Calculated properties

* m-HfO$_{2}$, (W$_\text{Hf}$–V$_\text{Hf}$) defect complex, charge -1, spin 1/2, about C1 symmetry, nucleus: Hf with 7 O at 2.04 to 2.24 Å, 2.22 Å from the atom with the most spin: PBEsol on HSE06 geometries (remark: this charge is never the stable one) integrated spin magnetization in the atom's Voronoi volume -0.010 electrons